At the r²SCAN+rVV10 level, La3MnGaSe7 (P63) shows a mass per unit volume of 5.92 g/cc, an energy above the convex hull of competing phases of -32 meV atom⁻¹ and a crystal binding energy relative to isolated atoms of 4.98 eV atom⁻¹.